rev-vdW-DF2 run on Al(CH3)2Cl* on Al3Ti(110) (Al-terminated) with 17.9 Ti per nm² pre-adsorbed, periodic surface cell of 1.4 square nanometres (remark: the program warned about an electronic state; an adsorbate has partly split; an adsorbed state may be short-lived; it may split as it lands) finished: Bader charge on the adsorbate (net) = -1.53 e, ΔΦ_ads = -0.08 eV, highest harmonic vibrational frequency of the adsorbate = 3021 cm-1
r2SCAN+rVV10 run on octafluorocyclobutane adsorbed on hydroxylated rutile SnO2(110), with 4.7 terminal OH and 4.7 bridging OH per nm², molecular adsorbate, areal density 0.78 nm⁻² finished: Bader charge on the adsorbate (net, positive for electron loss) = -0.03 e, vacuum level shift upon adsorption = -0.01 eV